Computed values

| crystal | case | functional | remark | result |
|---|---|---|---|---|
| amorphous SiO$_2$ with 4.1 OH/nm² | reaction O-H* + Ru(cymene)(chd) → O-Ru(cymene)(chd·H)* (Ru(cymene)(chd) = (1,3-cyclohexadiene)(p-cymene)ruthenium) at a full inhibitor layer of acetic acid (bound by AcOH + OH* → C2H3O2* + H2O; 3.4 per nm²), 1.45 nm² cell | rev-vdW-DF2//r2SCAN+rVV10 | not checked against measurements; a spectator ligand has slipped on or left its metal; one patch of a glass that a learned potential made; the slab has a lower form | reaction energy from the separated reactants to the adsorbed products 1.23 eV |
| the reaction CH3CH* → CH3* + CH* on Ni(111) | - | rev-vdW-DF2 | not checked against measurements | surface reaction energy ΔE, each adsorbate in its own cell -0.06 eV |